{"compound": "amorphous SiO2 surface with an OH density of 4.1 nm⁻²", "system": "reaction O-H* + RuO4 → O-RuO3(OH)* at a full inhibitor layer of 1,2,4-triazole (bound by triazole + OH* → C2H2N3* + H2O; 3.4 per nm²), less one molecule per cell,, 1.45 nm² cell, gas at 10 Pa", "method": "transition-state theory on r2SCAN+rVV10", "remark": "not checked against measurements; one patch of a glass that a learned potential made; the slab has a lower form; with estimated vibrations", "log10 of the prefactor of the reaction from the adsorbed state in s⁻¹ (250 °C)": 11.2, "log10 of the rate constant of the reaction from the adsorbed state in s⁻¹ (250 °C)": -0.9}
{"compound": "clean Ru(0001) surface", "system": "reaction Ru(tmm)(CO)3 → Ru(tmm)(CO)3* (between the inhibitors; Ru(tmm)(CO)3 = tricarbonyl(trimethylenemethane)ruthenium) at a full inhibitor layer of ethanol (bound by EtOH → C2H5O* + ½ H2; 5.7 per nm²), less one molecule per cell,, 1.57 nm² cell, gas at 10 Pa", "method": "transition-state theory on r2SCAN+rVV10", "remark": "not checked against measurements; from a constrained structure, not a true saddle; the inhibitors move aside, over an unknown barrier; the top may be a constrained point on the way into the layer; with estimated vibrations", "log10 of the prefactor of the reaction from the adsorbed state in s⁻¹ (250 °C)": 12.1, "log10 of the rate constant of the reaction from the adsorbed state in s⁻¹ (250 °C)": 6.4}